Compound, System, Method, Remark, Molar fraction at a saturation vapour pressure of 1 Torr
"gaseous AlC12H33OSi3 in the saturated vapor over solid Al2(C4H11OSi)2(CH2SiMe3)4 (C4H11OSi has SMILES C[Si](C)(C)C[O-], CH2SiMe3 has SMILES C[Si](C)(C)[CH2-])", "molecular solid, P-1, 2 f.u. per primitive cell, assumed isostructural with the gallium analogue", r2SCAN+rVV10//rev-vdW-DF2, the same calculation in rev-vdW-DF2 missed its lab check on differences between like compounds; melting and decomposition are ignored, 8.5e-07
gaseous HgI2 in the saturated vapor over solid HgI2, "layer lattice, sp. gr. P42/nmc, primitive-cell Z = 2", r2SCAN+rVV10//rev-vdW-DF2, "the same calculation in rev-vdW-DF2 missed its lab check on differences between like compounds; melting and decomposition are ignored; the volume may be wrong, to judge by measurements", 1
gaseous InC9H23N2O in the saturated vapor over solid In2(C7H17N2O)2(Me)4 (C7H17N2O has SMILES CN(C)CC([O-])CN(C)C), "molecular crystal, space group P-1, Z = 1 per primitive cell, ordered model of a disordered crystal", PBE0-D4//rev-vdW-DF2, "the same calculation in rev-vdW-DF2 missed its lab check on differences between like compounds; melting and decomposition are ignored; this method overstates metal-organics' vapor pressures, on average over tenfold; a very soft mode may overstate the entropy and pressure", 0.0015
gaseous CeC16H36O4 in the saturated vapor over solid Ce2(OtBu)8, "molecular crystal, space group P21/c, 2 formula units per primitive cell", r2SCAN-D4//rev-vdW-DF2, "the same calculation in rev-vdW-DF2 missed its lab check on differences between like compounds; melting and decomposition are ignored; this method overstates metal-organics' vapor pressures, on average over tenfold; a very soft mode may overstate the entropy and pressure", 1